Simulation summary

Compound & Symmetry & Functional & Formation energy [eV/atom] & lab value \\
\hline
Ag4BiF10 & I4/m & DFT-r2SCAN & -1.59 & - \\
D03 Cu$_3$Sn & - & DFT-r2SCAN & 0.09 & Cu3Sn (ε): formation enthalpy -30 kJ/mol, or -0.0777 eV/atom \\
Y$_6$AsS$_5$ & C2/m & DFT-r2SCAN & -2.20 & - \\
CaCd$_2$ZnO$_4$ & P2/m & DFT-r2SCAN & -1.78 & - \\